Computed values

(010)-oriented Mg₂GaSbN₄ surface (Pmn2₁, No. 31), top layer Mg₂N₂, then GaSbN₂, from the bulk band edges
functional: HSE06
ionization potential (IP): 5.5 eV

(100)-oriented LaTiF₇ surface (P2₁/c, No. 14), top layer F, then TiF₄, from the bulk band edges
functional: r²SCAN
ionization potential (IP): 10.2 eV